{"compound": "MgSb2SiTe6", "space_group": "#143", "method": "r2SCAN+rVV10", "volume [Å³ per atom]": 31.8}